Calculated properties

low-density amorphous structure of InGaZnO4 at 5.53 grams per cubic centimetre, In atom (bonded to 4 O; to 5 O without the defect; 2.54 Å from the defect) at an O vacancy holding one H (charge +1; as H on metal; the missing O was bonded to 4 In; nearest metals In at 2.2 Å, In at 2.3 Å, In at 2.5 Å, In at 2.5 Å and Ga at 3.5 Å) / DFT-r2SCAN (remark: such values missed their lab check, which had only other elements; a learned potential made the glass) / ¹¹⁵In C_Q 289 MHz / asymmetry ηQ of the quadrupole coupling tensor 0.11